First-principles data

Pm-3m RuAl(100) on P-43m Cu3VSe4(100)
functional: r2SCAN+rVV10
shortest interatomic distance across the interface: 2.36 angstrom
potential step due to the interface dipole: -0.82 eV

trigonal MgI₂(0001) with a ζ-Fe2N-type W₂C(101) overlayer
functional: r2SCAN+rVV10
shortest interatomic distance across the interface: 2.89 angstrom
potential step due to the interface dipole: 1.27 eV